{"formula": "L10 PdZn", "sg": "#123", "xc": "phonons alone in r2SCAN, at 300 K", "electron mean free path λ at 300 K (r2SCAN) [nm]": 30.9}
{"formula": "CaRh2P2", "sg": "#139", "xc": "phonons alone in r2SCAN, at 300 K", "electron mean free path λ at 300 K (r2SCAN) [nm]": 5.1}
{"formula": "Pt5ZnP", "sg": "#123", "xc": "phonons alone in r2SCAN, at 300 K", "electron mean free path λ at 300 K (r2SCAN) [nm]": 9.7}
{"formula": "KIn4", "sg": "I4/mmm", "xc": "phonons alone in r2SCAN, at 300 K", "electron mean free path λ at 300 K (r2SCAN) [nm]": 12.2}